compound  space group  theory  main component V$_{zz}$ of the EFG tensor at Au [×10²¹ V/m²]  η$_Q$(Au)  Au quadrupolar coupling magnitude [MHz]  maximum gold nuclear quadrupole resonance (NQR) frequency [MHz]
LaMgAuGa2  Imm2  r²SCAN  14.3  0.07  189  94.5